C49-titanium disilicide, (001) biaxial strain, ε = -0.75%
functional: TPSS
remark: doubtful: the average over energy may be far from the value at the Fermi level itself, and can even change the other way
density of states within about 0.2 eV of the Fermi level: 0.257 states/eV per atom